bare (111)-oriented gold surface, ordered monolayer of the amine C10H6F17N (R-NH2 → RNH2*, R = 1H,1H,2H,2H-perfluorodecyl)
functional: optB88-vdW on rev-vdW-DF2 geometries
remark: this kind of calculation missed its lab check; without the herringbone reconstruction
grafting density σ with minimum energy per molecule (σ = 2.29, 2.75 or 3.43): 2.75 molecules/nm²

alpha-GaN, Mn-F pair (Mn_Ga–F_i), charge +2, spin 1/2, about Cs symmetry, nucleus: Ga with 4 N at 1.92 to 2.01 Å, 3.04 Å from the atom with the most spin, mean of 2 alike
functional: DD-PBE0 on HSE06 geometries
remark: may be spin-contaminated; the isotropic part lacks core polarization
isotropic hf interaction constant a of ⁶⁹Ga: 31.4 MHz
⁶⁹Ga anisotropic hyperfine parameter b (A∥ = a + 2b): 2.86 MHz

Ru(dmbd)(CO)3 adsorbed on Ru(10-15) precovered with 5.9 CO per nm², 1.69 nm² cell, dmbd: 2,3-dimethylbutadiene
functional: rev-vdW-DF2
sum of net atomic Bader charges over the adsorbate: -0.81 e
adsorbate-induced work function change: -0.84 eV
largest harmonic frequency of the adsorbed species: 3083 cm⁻¹

amorphous-phase Ga2O3, O atom (of a hydroxyl; neighbours Ga at 1.91 Å (which has 4 O), Ga at 2.05 Å (6 O), Ga at 2.30 Å (6 O); H at 0.976 Å; 0.98 Å from the defect) at interstitial H (charge +1; as a hydroxyl; nearest metals Ga at 2.3 Å, Ga at 2.4 Å, Ga at 2.7 Å, Ga at 2.7 Å and Ga at 3.0 Å)
functional: r2SCAN
remark: not checked against measurements; a learned potential made the glass; without the cell's charged background, about 0.2 eV higher per unit of positive charge; with the core hole its sign may differ
initial-state O 1s core-level binding energy shift relative to the O average in the defect-free film: 1.14 eV
ΔEB(O 1s, initial state) with respect to the same site in the defect-free cell: 1.76 eV

trimethylsilylated amorphous SiO2 (2.1 OSi(CH3)3 nm⁻², 2.1 OH nm⁻²), etch step (*O)3Si(OSi(CH3)3) + H2O(g) → (*O)3Si(OH) + Si(CH3)3(OH)(g) (H2O replacing OSi(CH3)3), Si center with Si-O distances of 1.59, 1.61, 1.65 and 1.65 Å before reaction, 1.59 Å bond cleaved, 1.45 nm² simulation cell
functional: RPBE//r2SCAN+rVV10
remark: r2SCAN+rVV10 missed its lab check on barriers; one patch of a glass that a learned potential made; one site of one small amorphous model
forward barrier from the adsorbed state: 1.18 eV
transition state energy ETS referenced to the free reactants: 1.33 eV
activation energy of the reverse reaction starting from the adsorbed products: 1.39 eV
overall energy barrier (largest increase from any state to a subsequent one, including desorption): 1.33 eV

Mg/Hf co-substituted wurtzite GaN with cation-site fractions of 16.7% Mg and 16.7% Hf, ε = 0% (biaxial), (0001) film, Ga32Mg8Hf8N48 SQS supercell, collective wurtzite-to-wurtzite inversion via the layered-hexagonal geometry
functional: r2SCAN
remark: not checked against measurements
polarization reversal barrier: 346.3 meV per formula unit
energy of the polarization-reversed state with respect to the starting state, for a fixed dopant arrangement: -1.0 meV per formula unit
ferroelectric polarization Ps along c, half of the total reversal 2P_s: 120.5 μC/cm2

conversion of [TaO(C6H4O2)(OH)2(H2O)]⁻ by C6H6O2 into [Ta(C6H4O2)2(OH)2]⁻ plus 2 H2O in aqueous solution, ligand, in any protonation state: catecholate
functional: ωB97M-V/SMD//B3LYP-D4 with 12 explicit outer waters
remark: not checked against measurements, and ωB97M-V/SMD's mean absolute error on binding constants is 2.5 log units
log Keq at 25 °C: 5.8
standard free energy of reaction (ΔG°_r, 25 °C): -32.9 kJ/mol

ZnTe [F-43m], interstitial Fe
functional: HSE06
minimum Fe–Zn interatomic distance in charge state +2: 2.80 Å
minimum Fe–Zn interatomic distance in charge state +1: 2.71 Å

surface-hydroxylated m-HfO2(001) (7.6 OH_br/nm²), C atom (in C3H8HfN; bonded to 2 H, N and C) of the adsorbed product of the step O-H* + (O)2Hf(NEtMe)2* → (O)3Hf(NEtMe)* + HNEtMe (earlier: Hf(NEtMe)4 binds at O-H and loses NEtMe as HNEtMe, then the grafted group loses NEtMe as HNEtMe to another O-H), surface concentration Γ = 0.95 nm⁻²
functional: HSE06 ΔSCF on r2SCAN+rVV10 geometries
remark: not checked against measurements; the product may have lower forms
shift in C 1s core binding energy relative to carbon attached to 2 H, N and another C in Hf(NMeEt)4 gas: 0.01 eV

the reaction (CH3)3CNH2* → CH3C(CH2)(CH3)NH2* + H* on Ir(111) precovered with 1.9 (EtCp) per nm², 1.61 nm² cell
functional: RPBE//rev-vdW-DF2
remark: the clean surface's cell may differ in width
change in transition-state energy from the clean surface, with both energies relative to the gas: 0.87 eV

Ge(100)(2×1) with two H atoms per dimer (one on each Ge), etch step (*Ge)2GeCl2 → the surface without it + GeCl2(g) (GeCl2 leaving; once the site has reacted with 1 HCl), 1.28 nm² surface cell
functional: r2SCAN+rVV10
remark: the saddle may be that of another motion; so low a frequency is only rough
lower bound on the imaginary frequency of the transition state: 22 cm⁻¹

interstitial H in non-crystalline In-Al oxide of metal ratio In:Al = 2:1, site mean
functional: HISS + transition-state theory with r2SCAN prefactors
remark: a learned potential made the glass; not checked against measurements
log₁₀ Γ (Γ in s⁻¹), minimum-barrier O-to-O proton hop, charge +1, T = 100 °C: 3.7
log₁₀ Γ (Γ in s⁻¹), minimum-barrier O-to-O proton hop, charge +1, T = 250 °C: 6.2
log₁₀ Γ (Γ in s⁻¹), minimum-barrier O-to-O proton hop, charge +1, T = 400 °C: 7.6